First-principles data

| crystal | symmetry | system | functional | remark | substitution energy [eV] |
|---|---|---|---|---|---|
| AlN3ScY | P3m1, No. 156 | S_{N} (next to 3 Sc and 3 Y), 1/12 substitution | DFT-PBEsol | doubtful: it includes the strain energy of another functional's geometry | 1.51 |